Calculated properties

Q: What does r2SCAN give for Sr₆Au(CN₂)₂N₃ [P2₁2₁2, orthorhombic]?
A: The mean Bader effective charge QB of Sr is 1.48 e, the mean Bader effective charge QB of Au is -0.25 e, the mean Bader effective charge QB of C is 1.58 e and the mean Bader effective charge QB of N is -1.69 e.

Q: What does r2SCAN give for La5GeSi2 [I4/mcm]?
A: The mean Bader atomic volume of lanthanum is 27.0 Å3, the mean Bader atomic volume of germanium is 35.2 Å3 and the mean Bader atomic volume of silicon is 29.1 Å3.